With LDA, we obtain for AlGa2B3N6 in P-62m, No. 189 (remark: doubtful: it includes the strain energy of another functional's geometry) a formation energy per atom of -0.08 eV per atom.

Calculations on CuRu2Co in P4/mmm, No. 123 with r²SCAN-L yield a formation energy per atom of 0.26 eV per atom.

Calculations on TiTaNiGe5 in P4/mmm with r²SCAN yield a formation energy per atom of 0.09 eV per atom.

With r²SCAN, we obtain for HfK2ClBr5 in I4mm, No. 107 a formation energy per atom of -2.00 eV per atom.

Calculations on CdCu2GeSe2Te2 in P1, No. 1 (P1 ordered phase, 50% dissimilar pairs) with OFR2 (remark: doubtful: it includes the strain energy of another functional's geometry) yield a formation energy per atom of -0.20 eV per atom.

Calculations on AcLi2NaP2 in P-3m1, No. 164 with HSE06 yield a formation energy per atom of -1.02 eV per atom.

Calculations on MgLaCu2 in Fm-3m with PET-OMat-S (machine-learned potential) yield a formation energy per atom of -0.16 eV per atom.

With MACE-MPA-0 (machine-learned potential), we obtain for InCu6V in P4/mmm, No. 123 (remark: not the ground state) a formation energy per atom of 0.12 eV per atom.